Simulation summary

compound; space group; case; functional; remark; result
amorphous Al₂O₃ with 7.2×10¹⁴ OH/cm²; -; reaction CoCp(CO)2 → Co(CO)2* + C5H5* (CoCp(CO)2 = dicarbonyl(cyclopentadienyl)cobalt), 1.11 nm² cell; r²SCAN+rVV10; "this method missed its lab check on barriers; a higher saddle may lie on the way; one patch of a glass that a learned potential made; other bonds change too; the saddle covers only part of the step; the slab has a lower form"; ΔETS (vs. separated reactants) 1.30 eV
initially bare wurtzite ZnO(101̄0) with 4.5 O/nm² each replaced by 2 Br; -; 1.34 nm² cell; HSE06//r²SCAN+rVV10; a rebuilt layer, which a real surface needn't reach; vacuum level offset between the modified and unmodified surfaces (modified minus unmodified), referenced to the bulk-like region of the slab 0.77 eV
amorphous indium zinc oxide with an atomic In:Zn ratio of 1:1; -; hydroxyl's O at interstitial H (charge +1); r²SCAN with half a core hole; "such values missed their lab check; a learned potential made the glass; some sites aren't minima in HSE06; most sites include a lasting rearrangement of the glass"; "O K-edge XANES onset at 0.25 Mb (mean of the 3 sites with 1 In and 2 Zn nearest neighbours, broadened by 1 eV, energy scale aligned to the measured ZnO peak) 533.67 eV; 3-site average of the K-shell photoabsorption threshold Eth of O in 3-fold Zn coordination (0.25 Mb crossing, 1 eV smearing, calibrated to the experimental ZnO peak position) 533.54 eV; O K-edge XAS centroid (528–548 eV, 1 eV broadening, calibrated to the measured ZnO peak, averaged over 15 sites) 539.90 eV; O K-edge XANES centroid energy (min. of 15 sites, range 528–548 eV, broadening 1 eV, calibrated to the expt. ZnO peak) 539.21 eV; highest O K-edge XAS centroid among 15 sites (528–548 eV window, 1 eV broadening, aligned to the experimental peak of ZnO) 540.30 eV; 1-standard-deviation spread in the center of gravity of the O K-edge absorption spectrum over 15 sites 0.26 eV"
cubic Au-Al compound AuAl₂; Fm3̄m; migration of the F interstitial, under 1 bar each of HF and H2, as if the solution stayed dilute and no compound formed; r²SCAN+rVV10 + harmonic transition-state theory on rescaled r²SCAN geometries and vibrations; "not checked against measurements; the barrier differs much at the rougher settings that chose the path; in at least one functional the barrier is too small to resolve"; "log10 permeability in atoms/(m·s) at 100 °C 6.3; log10 permeability in atoms/(m·s) at 400 °C 11.7; log10 permeability in atoms/(m·s) at 800 °C 14.3"
bare Mo(110); -; "C atom (bonded to 2 H and 2 C; one of 2 alike) of intact adsorbed (benzene)(1,3-cyclohexadiene)ruthenium, coverage 0.89 per nm²"; RPBE ΔSCF on r²SCAN+rVV10 geometries; "not checked against measurements; partly dissociated, with a bond stretched by over 18%; the hole is probably overscreened in this small cell; a charge-transfer final state, so the main line may lie higher"; core-level C 1s binding-energy shift (relative to C bonded to 2 H and 2 C in gaseous Ru(C6H6)(chd), after adding the adsorbate-free surface's work function) 0.22 eV
transition structure for Ru(OH)ClF₄ formation by gas-phase addition of HCl to RuOF₄; -; triplet path; ωB97X-D3(BJ); spin-contaminated; "H-Cl distance (breaking bond) 1.47 Å; H-Cl Mayer bond order (breaking bond) 0.61; bond-forming Ru···Cl distance 2.43 Å; Ru–Cl Mayer bond order (forming bond) 0.69; bond-forming H···O distance 1.38 Å; H–O Mayer bond order (forming bond) 0.29"
gas-phase reaction BH2OC(CF3)(CHC(CF3)(O)) → BOC(CF3)(CHC(CF3)(O)) + H2; -; -; PBE0-D3(BJ); not checked against measurements; "ΔHr(T = 298 K) 201.7 kJ/mol; ΔS_rxn (298 K, 1 bar) 123 J/(mol K)"
aqueous [VOF4(OH)]²⁻; -; octahedral, singlet; B3LYP-D4/C-PCM with no outer waters; -; "minimum bond length r_min(V–F) 1.871 Å; max. V-F bond distance 2.074 Å; bond distance between vanadium and the oxo oxygen 1.597 Å; r(V-OH) 1.850 Å"
CuAu-I ordered InGaAs2; P-4m2; Ga on As's site, net spin 0 μB at charge 0 and 1 μB at charge -1; r2SCAN; "one charge would lose its carrier to a band; such barriers missed their lab check, and real ones can be far lower"; "classical electron trapping barrier from configuration-coordinate potential energy curves, defect charge 0 before capture 0.09 eV; non-radiative electron-capture barrier by Marcus theory, starting from charge state 0 0.09 eV; Marcus hole-capture barrier, q = -1 0.07 eV"
Ni/Si-terminated NiSi(111) with adsorbed CHCHCHCC; -; -; rev-vdW-DF2; -; "net Bader charge of the adsorbate -2.86 e; ΔΦ_ads at an area of 1.16 nm² per adsorbate -0.43 eV; highest harmonic vibrational frequency of the adsorbate 3056 1/cm"
CH3CH adsorbed on Ir(111); -; -; rev-vdW-DF2; -; "shortest C-Ir distance (adsorbate C, surface Ir) 2.09 Å; longest C–H bond in the adsorbed species 1.12 Å; intramolecular C–C bond length of the adsorbed species 1.51 Å"
H atom transfer from adsorbed (CH₃)₃CN to the Si-terminated Mo₃Si(110) surface, leaving CH₃C(CH₂)(CH₃)N*; -; -; rev-vdW-DF2; -; "dTS(C-H), breaking bond 1.63 Å; imaginary frequency of the transition state (magnitude, rigid slab) 711 1/cm; net QTAIM charge on the adsorbate in the transition state -1.60 e; ZPE correction to Ea,fwd -0.16 eV"
unsupported 8-cation-layer ZrO₂ (112) slab cleaved from the tetragonal P42/nmc phase; -; indexed on a 3.6 × 3.6 × 5.2 Å cell, in-plane lattice relaxed, with areas as cut, bare; r²SCAN on r²SCAN+rVV10 geometries; "not checked against measurements; the film left that phase as it relaxed, and what it became depends on the search"; "surface excess energy per unit area relative to the parent crystal, averaged over both sides 1.289 J m⁻²; energy above the bulk monoclinic (P21/c) polymorph 451.7 meV per cation; absolute value of the vacuum-level discontinuity across the film 0.00 eV"
amorphous In-Zn oxide (In:Zn = 1:3); -; "O atom (neighbours Zn at 1.96 Å (which has 4 O), Zn at 1.97 Å (4 O), Zn at 2.02 Å (5 O), Zn at 2.07 Å (5 O); 2.79 Å from the defect) at interstitial H (charge 0; as H on metal; nearest metals Zn at 1.7 Å, Zn at 1.8 Å, Zn at 2.5 Å, Zn at 2.8 Å and Zn at 2.8 Å)"; HSE06 on r²SCAN geometries; "a learned potential made the glass; the structure isn't a minimum in HSE06; this form is never the stable one in HSE06"; "atomic s spin population ρs in the PAW sphere 0.002 electrons; p-orbital spin population in the atom's PAW sphere 0.068 electrons"
gas-phase dissociative ionization e⁻ + Se(NMe2) → Se⁺ + NMe2 + 2 e⁻; -; -; CCSD(T)//ωB97X-D3(BJ); not checked against measurements; thermodynamic threshold energy at 0 K 12.04 eV
B–N bond cleavage in B(OH)₂-NHSiH₃ (a cluster model of SiBN) by HF in aqueous solution; -; 3 further explicit waters, etchant at 1 mol/L, associative path; r²SCAN-D4/SMD//B3LYP-D4; this method missed its lab check; "Gibbs free energy of association of the separated reactants into the reactant complex at 25 °C 14.4 kJ/mol; ΔG at 25 °C from the separated reactants to the first transition state (B–F bond formation with hydrogen transfer) 66.4 kJ/mol; Gibbs free energy of the first intermediate (adduct) relative to the separated reactants at 25 °C 42.8 kJ/mol; free energy of the second transition state (2 hydrogen transfers) with respect to the isolated reactants at 25 °C 40.6 kJ/mol; Gibbs free energy change from the separated reactants to the second intermediate, an adduct, at 25 °C -2.3 kJ/mol; Gibbs free energy change from the isolated reactants to transition state 3 (boron–nitrogen bond scission) at 25 °C 11.1 kJ/mol"
the gas-phase reaction Ru(tmm)(CO)2 + C6H5OH → RuH(OC6H5)(tmm)(CO)2; -; "second reactant: a molecular model of a phenolic hydroxyl; surface modeled: an oxidised carbon mask, or a resist; tmm: trimethylenemethane"; transition-state theory with Eckart tunneling on PBE0-D3(BJ)//ωB97X-D3(BJ) (ωB97X-V for some structures); "not checked against measurements; in ωB97M-V at 300 °C it's limited by the product's own Gibbs energy, so only an upper bound; a species has a lower, rearranged form; a lower saddle may exist; needs a change of spin, so may be far slower; a species is a high-lying triplet, not what would really form"; "log₁₀ k∞ at 100 °C (singlet PES, k∞ in cm³ molec⁻¹ s⁻¹) -33.8; log₁₀ k∞ at 200 °C (singlet PES, k∞ in cm³ molec⁻¹ s⁻¹) -29.6; log₁₀ k∞ at 300 °C (singlet PES, k∞ in cm³ molec⁻¹ s⁻¹) -26.7; log₁₀ k∞ at 400 °C (singlet PES, k∞ in cm³ molec⁻¹ s⁻¹) -24.7"
α-cristobalite SiO₂(101) surface with 4.9 single silanol groups per nm²; -; "C atom (in C3H9NSi; bonded to 3 H and N; one of 2 alike) of the adsorbed product of the step O-SiMe2(NMe2)* + H → O-SiMe(NMe2)* + CH4 (earlier: SiMe2(NMe2)2 binds at O-H and loses NMe2 as HNMe2), coverage 0.61 per nm²"; r²SCAN ΔSCF on r²SCAN+rVV10 geometries; "not checked against measurements; the product may have lower forms"; "C 1s binding energy shift relative to C bonded to 3 H and one N in gas-phase SiMe2(NMe2)2 0.21 eV; initial-state shift ΔE_init(C 1s) relative to C bonded to 3 H and N in a free SiMe2(NMe2)2 molecule 0.83 eV; C 1s final-state shift referenced to C bonded to 3 H and N in the free Me2Si(NMe2)2 molecule -0.62 eV"
polar orthorhombic (Pca21) HfO2 with Si on 6.25% of the cation sites, with the dopants filling adjacent cation planes in turn, normal to the polar phase's c axis; -; stress-free, Hf30Si2O64 cell; r2SCAN; not checked against measurements; orientationally averaged ε∞ 4.59
amorphous Al₂SiO₅ network; -; reaction Si-O + HF → Si-F + H-O of one molecule with one Si-O bond, at one 1.58 Å bond picked for a low transition state, with the attacked Si bonded to 4 O, and the leaving O to 1 Si and 1 Al at an angle of 142° to the bond; rev-vdW-DF2 on r²SCAN+rVV10 geometries; "barely checked against measurements; a learned potential made the glass; other bonds change too; probably about 0.2 eV too low, to judge by coupled cluster on molecules; the search is unsure in glasses with a metal; the highest of 4 saddles; the H passes by way of another atom; the attacked bond doesn't fully break"; "energy of the activated complex relative to the free gas and the bare glass 0.04 eV; E_act with respect to the molecule's most favorable state next to the bond 0.73 eV"
reactant complex of the gas-phase protolysis Ni(tmeda)Cl2 + CH3OH → Ni(tmeda)(CH3O)Cl + HCl; -; "triplet; tmeda: tetramethylethylenediamine"; r²SCAN-D4//ωB97X-D3(BJ); not checked against measurements; relative enthalpy at 298 K (vs. separated reactants) -56.5 kJ/mol
dissociation of adsorbed AlBrI into adsorbed AlI and an adsorbed Br atom on Al-terminated γ-TiAl(110); -; -; r²SCAN+rVV10//rev-vdW-DF2; "the same calculation in rev-vdW-DF2 missed its lab check; the slab's lower magnetic state isn't used"; activation energy (Ea) relative to the adsorbed reactant state 0.34 eV
H-covered Si(001)-(2×1) having one C atom as the nearest non-bonded neighbour of the reaction site among equivalent top-layer sites; -; reaction H* + H* → H2(g) (recombinative desorption) at neighbouring atoms of two dimers in one row (Si-H and Si-H), 2.36 nm² cell; r²SCAN+rVV10; -; "E_ZPE(TS) − E_ZPE(initial state) -0.10 eV; change in zero-point energy on reaction to the separated products -0.16 eV"
SiF3I adsorbed on Ni-terminated δ-Ni2Si(100) (axes b < a < c); -; -; r²SCAN+rVV10//rev-vdW-DF2; the same calculation in rev-vdW-DF2 missed its lab check on binding energies; "Gibbs free energy change on adsorption (harmonic) at 200 °C and 10 Pa 0.28 eV; Gibbs free energy change on adsorption (harmonic) at 300 °C and 10 Pa 0.52 eV; Gibbs free energy change on adsorption (harmonic) at 400 °C and 10 Pa 0.76 eV"